At the r²SCAN level, D8m Mo5Si3 shows an absorption of a small sphere in water (400 to 700 nm) of 11 μm²/μm³ and an absorption of a small sphere in water (700 to 1350 nm) of 3.8 μm²/μm³.
At the r²SCAN level, hexagonal CaIr3Ge2 in No. 191 shows an absorption of a small sphere in water (400 to 700 nm) of 22 μm²/μm³ and an absorption of a small sphere in water (700 to 1350 nm) of 3.9 μm²/μm³.